Simulation summary

Compound	System	Functional	Remark	Solute binding energy relative to a substitutional site in bulk W, negative if bound [eV]
Si impurity at the bcc-W Σ19(116)[1$\bar{1}$0] STGB	W substitutional site, 0.9 Å off the boundary plane, 1 solute/0.62 nm²	r2SCAN	this method missed its lab check	-1.91